Computed values

slab model of the orthorhombic Pca21 ZrO2 (001) surface (free-standing, 6 cation layers), polar c axis, 1×2 cell, 2 OH⁻ on the P+ face and 2 H⁺ on the P− face, 2 Lu_Zr + 1 V_O per 53 Å² cell, Lu in the outermost cation layer of the P− face by r2SCAN+rVV10 (remark: not checked against measurements) => average effective coordination number of Lu 5.8, average nearest-neighbor bond length of Lu 2.195 Å, average Bader charge of Lu 2.13 e, Lu–Lu nearest-neighbour separation 3.35 Å, minimum Lu–oxygen vacancy separation 4.19 Å, mean change in the vectors of bonds distant from the dopant sites 0.02 Å